Simulation summary

When Cu substituting for Si (site 1 of 5) in Co2Ni2Si7Ge [Fmm2] (1 in 14) is calculated with GGA-PBE, the DOS near EF (about ±0.4 eV) is 0.318 states/eV per atom.